Calculated properties

(001) β-lithium alanate surface, 7.8 Å thick layer | HSEsol | electron affinity 1.95 eV
CuIr (Fddd) | PET-OMat-S (machine-learned potential) | volume per atom 13.3 Å3/atom